CrInF5 (space group Immm, No. 71) | PBEsol | energy of formation: -2.25 eV per atom
ordered GeZr0.5Ti0.5O3 (space group Fm-3m, No. 225) | PBEsol | energy of formation: -2.11 eV per atom
Sn4S2SeTe (space group Pm) | rev-vdW-DF2 | energy of formation: -0.46 eV per atom
CsKCr4As4 (space group C2/m) | PET-OMat-S (machine-learned potential) | energy of formation: -0.18 eV per atom
YScAlN3 (space group Imm2, No. 44) | PBE (remark: doubtful: it includes the strain energy of another functional's geometry) | energy of formation: -1.46 eV per atom
FeCoPtNi (space group Pmmm) | PBEsol | energy of formation: -0.13 eV per atom
NaSbCl2I2 (space group P3m1) | PBE+D3(BJ) | energy of formation: -0.91 eV per atom
Mg2AsBr (space group R3m) | PBE | energy of formation: -0.76 eV per atom
ordered Sn0.5Ge0.5 (space group P63/mmc, No. 194) | PBE | energy of formation: 0.20 eV per atom
Hf2ZrO6 (space group P-3m1, No. 164) | optB88-vdW (remark: doubtful: it includes the strain energy of another functional's geometry) | energy of formation: -3.80 eV per atom
CsCl-type CsBr (space group Pm-3m, No. 221) | PBEsol | energy of formation: -2.11 eV per atom [experimental value: formation enthalpy = -394.4 kJ/mol (CsCl type, 298 K)]
ordered CdTe0.25Se0.5S0.25 (space group P-42m, No. 111) | WC (remark: doubtful: it includes the strain energy of another functional's geometry) | energy of formation: -0.50 eV per atom